Computed values

At the RPBE on r2SCAN geometries level, amorphous Ru50Zr50 with one Zr atom replaced by B (site-averaged) (remark: the same calculation in r2SCAN missed its lab check; a learned potential made the glass; some hops differ from the host atom's; only 1 site gave a value; sites were chosen for an easy hop of the host's atom) shows a Q − Q_self for the vacancy hop, with Zr as the self-diffusing atom (barrier difference less binding) of 0.48 eV.